DFT results

1. TiB2 (space group P6/mmm), C trapped at a vacancy of Ti: DFT (r2SCAN) (remark: not checked against measurements) log10 of the vacancies per host atom needed to trap half of the C (100 °C) -49.2, log10 of the vacancies per host atom needed to trap half of the C (400 °C) -27.7, log10 of the vacancies per host atom needed to trap half of the C (800 °C) -17.7